First-principles data

- monoclinic hafnium dioxide, Mn replacing Hf, charge +1, spin 2, about C1 symmetry, nucleus: O with 3 Hf at 2.05 to 2.14 Å, 5.19 Å from the atom with the most spin: r2SCAN on HSE06 geometries (remark: the ground state is unsure; in a test radical the isotropic part was over 25% off the all-electron value) isotropic ¹⁷O HFCC -4.08 MHz, axial component of the ¹⁷O hyperfine tensor, (A∥ − A_iso)/2 -4.18 MHz
- alpha-quartz SiO2 in P3221, C on Si's site next to a vacancy of O, charge -1, spin 1/2, about C1 symmetry, nucleus: O with 2 Si at 1.60 to 1.62 Å, 2.81 Å from the atom with the most spin: r2SCAN on HSE06 geometries (remark: in a test radical the isotropic part was over 25% off the all-electron value) isotropic ¹⁷O HFCC -12.0 MHz, axial component of the ¹⁷O hyperfine tensor, (A∥ − A_iso)/2 -3.45 MHz
- α-aluminium oxide in R3̄c, Cu replacing Al, charge -1, spin 1/2, about C1 symmetry, nucleus: O with 3 Al at 1.80 to 1.91 Å and 1 Cu at 2.16 Å, 2.16 Å from the atom with the most spin: HSE06 hybrid DFT isotropic ¹⁷O HFCC -8.47 MHz, axial component of the ¹⁷O hyperfine tensor, (A∥ − A_iso)/2 -4.16 MHz, nuclear quadrupole coupling constant of ¹⁷O 2.50 MHz, ηQ 0.63, Voronoi spin population of the atom 0.017 electrons, s-projected spin magnetization within the atom's PAW sphere 0.001 electrons
- wurtzite ZnO in P63mc, As on O's site, charge +1, spin 1, about C1 symmetry, nucleus: O with 4 Zn at 1.94 to 1.99 Å, 3.3 Å from the atom with the most spin: HSE06 hybrid DFT isotropic ¹⁷O HFCC -12.4 MHz, axial component of the ¹⁷O hyperfine tensor, (A∥ − A_iso)/2 -5.11 MHz, nuclear quadrupole coupling constant of ¹⁷O -0.79 MHz, ηQ 0.65, Voronoi spin population of the atom 0.062 electrons, s-projected spin magnetization within the atom's PAW sphere 0.003 electrons
- monoclinic zirconium oxide in P2₁/c, oxygen–zirconium divacancy (V_O–V_Zr), charge -3, spin 1/2, on the O site with 3 Zr at a mean 2.09 Å, about C1 symmetry, nucleus: O with 4 Zr at 2.16 to 2.28 Å, 2.25 Å from the atom with the most spin: r2SCAN on HSE06 geometries (remark: in a test radical the isotropic part was over 25% off the all-electron value) isotropic ¹⁷O HFCC -9.13 MHz, axial component of the ¹⁷O hyperfine tensor, (A∥ − A_iso)/2 -1.74 MHz
- indium gallium zinc oxide (InGaZnO₄) in P2/m, Zn-Zn pair (Zn_Ga–Zn_Ga), Ga and Zn ordered in rows, charge +1, spin 3/2, about Cs symmetry, nucleus: O with 1 Ga at 1.92 Å and 2 Zn at 2.04 to 2.07 Å, 3.48 Å from the atom with the most spin, mean of 2 alike: HSE06 hybrid DFT isotropic ¹⁷O HFCC -17.2 MHz, axial component of the ¹⁷O hyperfine tensor, (A∥ − A_iso)/2 -38.1 MHz, nuclear quadrupole coupling constant of ¹⁷O -11.4 MHz, ηQ 0.25, Voronoi spin population of the atom 0.740 electrons, s-projected spin magnetization within the atom's PAW sphere 0.012 electrons